* Y2OBr2 (space group C2/m), sheet, 2 layers: HSE06+D3(BJ) (remark: doubtful: this k-mesh is coarse for a metal) E<sub>vac</sub> − E<sub>CBM</sub> 4.0 eV
* HgZn<sub>2</sub>Te<sub>3</sub>(010) surface (space group Imm2), film thickness 19.7 Å: r²SCAN E<sub>vac</sub> − E<sub>CBM</sub> 4.0 eV
* Ba<sub>2</sub>SbSnP(100) surface (space group P2<sub>1</sub>/m), film thickness 14.7 Å: r²SCAN E<sub>vac</sub> − E<sub>CBM</sub> 2.5 eV
* Ca<sub>2</sub>N<sub>2</sub>S(010) surface (space group C2/c), film thickness 3.9 Å: r²SCAN E<sub>vac</sub> − E<sub>CBM</sub> 2.8 eV
* RbAuTe (space group P63/mmc), (11-20) surface, 9.4 Å film: HSE12s E<sub>vac</sub> − E<sub>CBM</sub> 2.2 eV
* MgZn4Se5 (space group I-4), (100) surface, 13.5 Å film: r²SCAN E<sub>vac</sub> − E<sub>CBM</sub> 4.3 eV
* Ca<sub>2</sub>Ti<sub>2</sub>SnO<sub>8</sub>(110) surface (space group C2/m), film thickness 10.5 Å: vdW-DF2 E<sub>vac</sub> − E<sub>CBM</sub> 3.6 eV
* InS (space group R-3m), atomically thin sheet, 2-layer: HSE06+D3 E<sub>vac</sub> − E<sub>CBM</sub> 4.4 eV
* ordered Mg<sub>0.2</sub>Cd<sub>0.8</sub>S(100) surface (space group I-4m2), film thickness 6.2 Å: mBEEF E<sub>vac</sub> − E<sub>CBM</sub> 3.9 eV
* BaGaAlTe<sub>4</sub>(100) surface (space group P4/nbm), film thickness 4.2 Å: HSE12 E<sub>vac</sub> − E<sub>CBM</sub> 3.0 eV
* CdZn<sub>2</sub>S<sub>3</sub>(10-10) surface (space group P31m), film thickness 11.7 Å: HSE E<sub>vac</sub> − E<sub>CBM</sub> 3.5 eV
* GaAl4P2As3 (space group Imm2), (100) surface, 7.9 Å film: HSE E<sub>vac</sub> − E<sub>CBM</sub> 4.0 eV